Calculated properties

tetragonal SrCoAuP [P4/nmm, no. 129]
functional: DFT-r2SCAN
remark: metallic, and in good metals electrons carry most of the heat
B/G ratio: 2.20
longitudinal acoustic velocity: 4.06 km s⁻¹
shear-wave speed cs: 2.16 km s⁻¹
average sound speed v_avg: 2.41 km s⁻¹
Debye temperature TD: 266 K
minimum phonon thermal conductivity: 0.64 W/(m K)

monoclinic Ca2Au3Zn [Cm, no. 8]
functional: DFT-r2SCAN
remark: metallic, and in good metals electrons carry most of the heat
B/G ratio: 3.24
longitudinal acoustic velocity: 3.27 km s⁻¹
shear-wave speed cs: 1.53 km s⁻¹
average sound speed v_avg: 1.72 km s⁻¹
Debye temperature TD: 184 K
minimum phonon thermal conductivity: 0.45 W/(m K)